First-principles data

tetragonal PdSe [P4<sub>2</sub>/m], -1% uniaxial deformation along [100] | DFT-PBEsol | density of states within about 0.4 eV of the Fermi level 0.221 states/eV per atom | energy relative to the unstrained cell 0.428 meV/atom | uniaxial stress, positive in tension -0.669 GPa